Calculated properties

[r2SCAN on PBEsol geometries] cubic HfN (Fm-3m), H randomly substituted for N, 2.9 per 100 lattice sites, or 6% of the N sites: rough proportion of the projected density of states (PDOS) at the Fermi energy due to hafnium = 83 %, rough proportion of the projected density of states (PDOS) at the Fermi energy due to nitrogen = 16 %, rough proportion of the projected density of states (PDOS) at the Fermi energy due to hydrogen = 0.0 %
[r2SCAN on PBEsol geometries] tetragonal Si2W (I4/mmm), W randomly substituted for Si, 5.8 per 100 lattice sites, or 9% of the Si sites: rough proportion of the projected density of states (PDOS) at the Fermi energy due to tungsten = 86 %, rough proportion of the projected density of states (PDOS) at the Fermi energy due to silicon = 14 %